compound	case	theory	remark	shortest O(adsorbate)-Hf(surface) bond length [Å]	largest O-O bond length change, adsorbed minus free molecule [Å]
O2 adsorbed at aminated monoclinic HfO2(001) (bridging NH2: 3.8 nm⁻², bridging OH: 3.8 nm⁻²)	coverage 0.95 per nm², intact	r2SCAN+rVV10	the surface is metastable, as it has a lower form	2.99	0.000